K₄AuCl₃ (space group Pm-3m, no. 221); PBEsol; formation energy: -1.48 eV per atom
Sn7Se5Te2 (space group R-3m), +6.75% shear strain between [11-20] and [0001]; SevenNet-0 (machine-learned potential); energy relative to the unstrained cell: 13.59 meV/atom; shear stress: 2.221 GPa
B20 PtAl; optPBE-vdW (remark: without LO-TO splitting); highest zone-center phonon frequency: 318 cm⁻¹
potassium nitrite (space group Imm2, no. 44); HSE06; calculated band gap: 4.55 eV
ordered Ba₀.₇₅Ca₀.₂₅ (space group P4/mmm, no. 123), in the Ba₃Sr lattice; r²SCAN (remark: doubtful: the average over energy may be far from the value at the Fermi level itself, and can even change the other way); density of states within about 0.2 eV of the Fermi level: 1.560 states/eV per atom
Mg₃Y₂Lu (space group P4/mmm, no. 123); rMS-RPBEl; volume: 27.5 Å³ per atom
La₃YO (space group Pm-3m, no. 221); HSE06; volume: 28.1 Å³ per atom
KPbIrH₆ (space group P3m1, no. 156); r²SCAN (remark: without LO-TO splitting); highest zone-center phonon frequency: 2059 cm⁻¹
Re3Si4 (space group I4/mmm), at 16 GPa; PBEsol (remark: without LO-TO splitting); highest zone-center phonon frequency: 469 cm⁻¹
In₂GaAl₂As₅ (space group Imm2, no. 44); PET-MAD-S 1.6+D3(BJ) (machine-learned potential); elastic Debye temperature: 297.6 K
Zn₃STe₂ (space group Cc, no. 9); optB86b-vdW (remark: doubtful: it includes the strain energy of another functional's geometry); formation energy: -0.55 eV per atom
Ti₆PdCd (space group Pm-3, no. 200); HISS; density of states within about 0.2 eV of the Fermi level: 0.730 states/eV per atom
NbZr₄Zn₃ (space group P4/mmm, no. 123); PBEsol; volume: 18.4 Å³ per atom
thallium aluminum molybdate (space group P-3m1, no. 164); PBEsol; static dielectric constant: 10.2
Li3SbS3Te (space group R3m); SevenNet-0 (machine-learned potential); elastic constant C44: 5.78 GPa; Poisson's ratio (Hill average): 0.309; longitudinal speed of sound in a polycrystal: 2.562 km/s; transverse speed of sound in a polycrystal: 1.347 km/s; elastic Debye temperature: 139.8 K
Ba₄H₄At₃Cl (space group I4mm, no. 107); optB86b-vdW; calculated smallest direct gap: 2.890 eV
Fe3MgSn2 (space group P6/mmm); optPBE-vdW; formation energy: 0.09 eV per atom
Rb2ZnGeSe4 (space group I-42m), -3% biaxial strain in the (100) plane; PBEsol; lowest optical phonon at the zone centre (negative if imaginary): 47.31 cm⁻¹; mean electronic relative permittivity: 5.936; long-wavelength refractive index (mean over directions): 2.437
Se (space group P3121), +2.25% shear strain between [11-20] and [0001]; HLE16; calculated band gap: 0.76 eV [lab value: unstrained Se (grey (trigonal), P3121): band gap 1.8 eV]
AuSbAs₂ (space group I-42d, no. 122); MACE-MPA-0 (machine-learned potential); bulk modulus: 55 GPa
GdSeF (space group P4/nmm), on the lattice of GdSF; PBEsol; net magnetic moment: 2.33 μB per atom
titanium(IV) nitride (space group C2/m, no. 12); r²SCAN; hole mass (harmonic mean over directions): 0.529 m_e
Cu₂ZnI₃Cl (space group Cm, no. 8); LDA; mean electron effective mass: 0.24 electron masses
AuGeAs (space group P3m1, no. 156); PBEsol; formation energy: 0.06 eV per atom
V₂Se₅ (space group P2₁/m, no. 11); r2SCAN+D3(BJ); volume: 22.9 Å³ per atom
YSnSb2 (space group P4/mmm); PBEsol; bulk modulus: 60 GPa
ordered Ta₀.₅Nb₀.₅ (space group Fd-3m, no. 227); PET-OMAD-S (machine-learned potential); volume: 17.6 Å³ per atom
zirconium diselenide (space group R-3m, no. 166), +1.5% equibiaxial strain in (0001); optB88-vdW; volume: 27.1 Å³ per atom
MgHfF₆ (space group R-3, no. 148); LDA (remark: doubtful); hole mass (harmonic mean over directions): 3.336 m_e
Sc3InAl2N6 (space group P-3m1); PBEsol; long-wavelength refractive index (mean over directions): 2.887
CrCuSi₂Te₆ (space group R3, no. 146); optPBE-vdW (remark: doubtful: it includes the strain energy of another functional's geometry); formation energy: -0.04 eV per atom
ordered Cs₀.₅Na₀.₅C (space group Pmmn, no. 59); r²SCAN; density: 3.186 g/cm³; mean distance to the nearest neighbour: 2.125 Å; lattice constant a: 4.560 Å; lattice constant b: 5.551 Å; lattice constant c: 7.408 Å; mean distance from Cs to its 10 nearest neighbours: 3.502 Å